DFT results

Calculations on Al2 Ga2 N7 Sc3 (space group R-3m) with DFT-PBEsol yield an elastic Debye temperature θD of 854.0 K.
With DFT-PBEsol, we obtain for Be1 S5 Zn4 (space group I-4m2) an elastic Debye temperature θD of 396.1 K.
Calculations on Cd4 Se5 Te1 Zn2 (space group Cm) with DFT-PBEsol yield an elastic Debye temperature θD of 198.2 K.
With HISS, we obtain for La1 Pd4 Zn1 (space group Cmmm) an elastic Debye temperature θD of 264.5 K.
Calculations on Al1 Na1 S1 Se3 Zn2 (space group Cm) with MACE-MPA-0 (machine-learned potential) yield an elastic Debye temperature θD of 237.7 K.
Calculations on MgCd2STe2 (space group P3m1) with DFT-PBEsol yield an elastic Debye temperature θD of 185.1 K.
Calculations on MgPb4Se5 (space group Immm) with DFT-PBEsol yield an elastic Debye temperature θD of 213.0 K.
With DFT-PBEsol, we obtain for SrAgP (space group P-6m2) an elastic Debye temperature θD of 298.4 K.